SiO2(101) (α-cristobalite, 4.9 single silanols/nm²), band of the O-H stretch of hydrogen-bonded OH bonded to Si (the higher in wavenumber of 2 such; one mode per cell) at the reacting site before the step Ge-O-H* + HfCl4 → Ge-O-HfCl3* + HCl (earlier: GeCl4 binds at O-H and loses Cl as HCl, then H2O replaces the grafted group's Cl with OH, releasing HCl (three times)), slab model with a cell area of 1.6 nm²
functional: r²SCAN+rVV10
remark: such values missed their lab check in r2SCAN+rVV10; rough for a hydrogen-bonded group
Morse-estimated fundamental ν_01: 3408 cm^-1

β-Si3N4(0001) with 6.0 NH2/nm² and 6.0 NH/nm², band of the symmetric N-H stretch of weakly hydrogen-bonded NH2 bonded to Si (one mode per cell) at the reacting site after the step N-H* + N-HfCl3* → (N)2HfCl2* + HCl (earlier: HfCl4 binds at N-H and loses Cl as HCl), slab model with a cell area of 1.5 nm²
functional: r²SCAN+rVV10
remark: such values missed their lab check in r2SCAN+rVV10; the product may have lower forms; rough for a hydrogen-bonded group
Morse-estimated fundamental ν_01: 3393 cm^-1

OH-covered monoclinic HfO2(-111) (2.3 terminal OH nm⁻², 2.3 bridging OH nm⁻²), band of the O-H stretch of hydrogen-bonded OH bonded to two Hf (3 modes per cell) at the reacting site before the step O-H* + TaCl5 → O-TaCl4* + HCl, slab model with a cell area of 1.3 nm²
functional: r²SCAN+rVV10
remark: such values missed their lab check in r2SCAN+rVV10; rough for a hydrogen-bonded group
Morse-estimated fundamental ν_01: 2809 cm^-1